DFT results

Compound	Symmetry	System	Functional	Remark	Surface energy [J/m²]
strontium copper silicide SrCu9Si4	I4/mcm	(1 0 0) slab	DFT (r2SCAN)	-	1.5
Ag16Zn8CoSn7Te8S24	Cm	(001) surface	r²SCAN+rVV10	-	0.5
lanthanum osmium palladium antimonide La16OsPd15Sb32	I-42m	(1 0 1) slab	r²SCAN+rVV10	-	1.0
Ta6W	R-3	(21-31) surface	r²SCAN+rVV10	-	3.0
CuPSnTe(0001)	R3m	-	r²SCAN+rVV10	-	0.6
strontium indium nitride Sr6In2N	Fm-3m	(1 1 1) slab	DFT (r2SCAN)	-	0.5
Sc-Ag-Zn compound Sc4AgZn3	R-3m	(10-14) slab	DFT (r2SCAN)	-	1.6
CdGa2N4Si(1 0 3)	I-42m	-	DFT (r2SCAN)	-	2.3
Na2ZnSnO4	Pc	(110) surface	r²SCAN+rVV10	may be polar	0.8
zirconium nickel nitride Zr3Ni3N	Fd-3m	(2 1 1) slab, nonmagnetic calculation	DFT (r2SCAN)	-	2.1
strontium nickel germanide SrNiGe	Pnma	(1 0 1) slab, nonmagnetic calculation	DFT (r2SCAN)	-	0.8
thorium osmium boride ThOsB4	Cmmm	(1 3 1) slab	r²SCAN+rVV10	-	2.4
yttrium bismuth oxide Y2Bi2O7	P21	(1 0 -1) slab	DFT (r2SCAN)	-	0.7
CuInS4Si(1 0 1)	I-4	-	DFT (r2SCAN)	may be polar	0.5
Y-Pd-Au compound Y3Pd2Au3	P4/mmm	(1 1 0) slab	DFT (r2SCAN)	-	1.1
zinc titanium nitride ZnTi3N2	P63/mmc	(10-11) slab	DFT (r2SCAN)	-	1.9
Sb2OF8	P2/c	(102) surface	r²SCAN+rVV10	may be polar	0.4
Zr-Zn-Ga compound Zr6ZnGa	P4/mmm	(1 0 0) slab	DFT (r2SCAN)	-	1.7
CaFe2SiC	Cmcm	(001) surface	DFT (r2SCAN)	-	2.1
InSbTe2(01-18)	R3m	-	r²SCAN+rVV10	-	0.3
barium tantalum oxide Ba5Ta4O15	P-3m1	(0001) slab	r²SCAN+rVV10	-	0.9
barium calcium uranium oxide Ba2CaUO6	P21/c	(0 1 1) slab	DFT (r2SCAN)	-	1.0
two-layer pseudowollastonite (CaO3Si)	C2/c	(1 0 -1) slab	DFT (r2SCAN)	-	0.8
Sb16Si7TiZn8(1 1 0)	I-4	-	DFT (r2SCAN)	-	0.8
Zr-V-Mo compound ZrVMo	Imma	(1 2 1) slab	DFT (r2SCAN)	-	2.4
LaCu5Sn	P63/mmc	(10-12) surface	DFT (r2SCAN)	-	1.3
Ho5ZnIn4	P4/mmm	(105) surface	DFT (r2SCAN)	-	1.0
MoMn8Ni9Al18	C2/m	(010) surface	DFT (r2SCAN)	-	1.8
lanthanum scandium antimonide LaScSb	I4/mmm	(0 0 1) slab	DFT-PBEsol	-	0.7
Ca2CrNbO6	P21/c	(11-3) surface	DFT (r2SCAN)	-	1.5
barium titanium oxide Ba2Ti2O5	P4/mmm	(1 1 2) slab	DFT (r2SCAN)	-	1.0
Cr8InO48Te8Y7(10-11)	P-1	-	r²SCAN+U	may be polar	1.3